1. red lead (Pb3O4): vdW-DF-cx (remark: doubtful: it includes the strain energy of another functional's geometry) heat of formation -1.05 eV atom⁻¹ [observed: formation enthalpy -171.7 kcal/mol (red lead, 298 K)]
2. RbGaBr6 in P1: LAK (remark: doubtful: it includes the strain energy of another functional's geometry) heat of formation -1.21 eV atom⁻¹
3. Zr3TaPt2Ge4 in Cm: DFT (r2SCAN) heat of formation -0.77 eV atom⁻¹
4. YAgZrS4 in Imma: DFT (r2SCAN) heat of formation -1.70 eV atom⁻¹
5. Si3C2 in Imm2: PET-OMat-S (machine-learned potential) heat of formation -0.02 eV atom⁻¹
6. Ca2Zn4AlSn3 in C222: MACE-MPA-0 (machine-learned potential) heat of formation -0.28 eV atom⁻¹
7. Sr2Bi2O2S3 in C2/m: BLYP (remark: doubtful: it includes the strain energy of another functional's geometry) heat of formation -1.58 eV atom⁻¹
8. NbCrB8 in C2/m: RPA@r²SCAN heat of formation -0.12 eV atom⁻¹
9. Co3Ga2Al2 in R-3m: hybrid DFT (HSE06) (remark: doubtful: it includes the strain energy of another functional's geometry) heat of formation -0.18 eV atom⁻¹
10. SbS2 in C2/m: r²SCAN+D3(BJ) heat of formation -0.33 eV atom⁻¹
11. Sc3GeTe2 in Fddd: DFT (PBEsol) heat of formation -1.15 eV atom⁻¹
12. Zr3Sb4 in I4/mmm: hybrid DFT (HSE06) heat of formation -0.67 eV atom⁻¹
13. Pb2Sn2Te3S in P4/mmm: DFT (PBEsol) heat of formation -0.30 eV atom⁻¹
14. CoNi4Cu5 in C2/m: DFT (PBEsol) heat of formation 0.06 eV atom⁻¹
15. Co6Pt2Ni in C2/m: DFT (r2SCAN) (remark: doubtful: it includes the strain energy of another functional's geometry) heat of formation -0.07 eV atom⁻¹
16. Sr2ZrMnO6 in Fm-3m: hybrid DFT (HSE06) (remark: not the ground state) heat of formation -2.86 eV atom⁻¹